Crystal  Symmetry  Case  Method  Remark  Result
1T-ZrTe2  P-3m1, #164  -  r²SCAN+D3(BJ)  -  density of states within about 0.2 eV of the Fermi level 0.227 states/eV per atom; mean Fermi velocity 3.911 10⁵ m/s
Ti4GaC2O  P-6m2  -  HSEsol  -  density of states within about 0.2 eV of the Fermi level 0.270 states/eV per atom
Pd3Au2Sn3  R-3m  -  DFT-PBEsol  doubtful  density of states within about 0.2 eV of the Fermi level 0.389 states/eV per atom
SrAuAl2Ge  I4mm, #107  at a pressure of 1.5 GPa  LAK  -  density of states within about 0.2 eV of the Fermi level 0.228 states/eV per atom
Hf6PtAl2  P-62m, #189  under uniaxial strain of -0.8% in the [1-100] direction  rev-vdW-DF2  -  density of states within about 0.2 eV of the Fermi level 0.886 states/eV per atom
Ca3MgSi6  Pm  -  DFT (r2SCAN)  -  density of states within about 0.2 eV of the Fermi level 0.129 states/eV per atom
Np  P4/nmm  +1% biaxial strain in the (001) plane  DFT-PBEsol  -  density of states within about 0.2 eV of the Fermi level 2.236 states/eV per atom; mean Fermi velocity 2.059 10⁵ m/s; mean in-plane stress, positive in tension 4.745 GPa
Ta2SnS4Te2  P3m1, #156  -  r²SCAN+D3(BJ)  -  density of states within about 0.2 eV of the Fermi level 0.655 states/eV per atom
HfCu6Sb  P4/mmm, #123  constrained to the HfNi6Sb lattice  WC  -  density of states within about 0.2 eV of the Fermi level 0.420 states/eV per atom
Ti3Ga  I4/mmm  -  DFT-PBEsol  -  density of states within about 0.2 eV of the Fermi level 0.939 states/eV per atom; mean Fermi velocity 2.550 10⁵ m/s
ZrNi3Ge2Si2  Pm  +3.6% shear strain between [010] and [100]  optB88-vdW  -  density of states within about 0.2 eV of the Fermi level 0.391 states/eV per atom
IrGe  Pnma, #62  sheared by +3.6% between the [100] and [001] axes  SCAN  -  density of states within about 0.2 eV of the Fermi level 0.510 states/eV per atom
NbWGe2Si2  C2/m, #12  -  SCAN  -  density of states within about 0.2 eV of the Fermi level 0.252 states/eV per atom
AsP3  R3m, #160  biaxially strained by -0.75% in the (0001) plane  r²SCAN+D3(BJ)  -  density of states within about 0.2 eV of the Fermi level 0.161 states/eV per atom; mean Fermi velocity 5.604 10⁵ m/s; mean in-plane stress, positive in tension 1.742 GPa
Ag2NiSn  P4/nmm  -  DFT (r2SCAN)  -  density of states within about 0.2 eV of the Fermi level 0.425 states/eV per atom; shear modulus (Hill average) 27.49 GPa; Young's modulus (Hill average) 75.91 GPa; elastic constant C11 152.8 GPa; elastic constant C12 74.25 GPa; elastic constant C13 98.53 GPa
Ti3GaC  Pm-3m, #221  +3% biaxial strain parallel to (001), zero out-of-plane strain  HSEsol+SOC  -  density of states within about 0.2 eV of the Fermi level 0.476 states/eV per atom; energy relative to the unstrained cell 33.15 meV/atom; mean in-plane stress, positive in tension 11.83 GPa
TiO  P-62m, #189  -  DFT-PBEsol  -  density of states within about 0.2 eV of the Fermi level 0.152 states/eV per atom; shear modulus (Hill average) 144.5 GPa; Young's modulus (Hill average) 360.3 GPa; elastic constant C11 415.7 GPa; elastic constant C12 142.7 GPa; elastic constant C13 146.2 GPa
ZrNbP2  P-6m2  at 5 GPa  hybrid DFT (HSE06)  -  density of states within about 0.2 eV of the Fermi level 0.493 states/eV per atom; mean Fermi velocity 4.483 10⁵ m/s
Ru3AgCu4  Cm, #8  -  hybrid DFT (HSE06)  -  density of states within about 0.2 eV of the Fermi level 0.393 states/eV per atom
NbO  Pm-3m, #221  under uniaxial strain of +1.5% in the [111] direction  DFT-PBEsol  -  density of states within about 0.2 eV of the Fermi level 0.384 states/eV per atom; energy relative to the unstrained cell 2.455 meV/atom; uniaxial stress, positive in tension 4.415 GPa
Ti3PbO  Pm-3m, #221  -  DFT (r2SCAN)  -  density of states within about 0.2 eV of the Fermi level 0.668 states/eV per atom; spin polarisation near the Fermi level -1.50 %; shear modulus (Hill average) 77.05 GPa; Young's modulus (Hill average) 189.7 GPa; elastic constant C11 223.2 GPa; elastic constant C12 64.79 GPa
WCo2  C2/m, #12  at a pressure of 6 GPa  DFT-PBEsol  -  density of states within about 0.2 eV of the Fermi level 1.075 states/eV per atom
CrRuTe  Cmcm  at 4 GPa  HSE06+D3(BJ)  -  density of states within about 0.2 eV of the Fermi level 0.616 states/eV per atom
Ag2CuSn2  I4mm, #107  -  vdW-DF3-opt1  -  density of states within about 0.2 eV of the Fermi level 0.338 states/eV per atom